First-principles data

Formula  Space group  Case  Method  Remark  Result
reaction Al(acac)I* → AlI* + acac* on Al-terminated θ-CuAl2(001)  -  acac: acetylacetonate  RPBE//rev-vdW-DF2  the surface itself rearranges  E$_{TS}$ − E$_{IS}$, with the adsorbed reactant as initial state 1.05 eV
wurtzite GaN  #186  As–B defect pair (As$_{\mathrm{N}}$–B$_{\mathrm{Ga}}$), charge state 0  r2SCAN meta-GGA  -  avg. Bader charge (2 Ga sites, 3.6 Å from defect center) 1.61 e; avg. Bader charge (2 Ga sites, 3.8 Å from defect center) 1.60 e